Formula & Space group & Case & Theory & Near-Fermi-level density of states (DOS, window half-width ≈ 0.4 eV) [states/eV per atom] \\
\hline
ScMo$_2$Al$_4$ & I4/mmm, #139 & C$_{i}^{×}$ defect, 28-atom supercell & PBEsol & 0.457 \\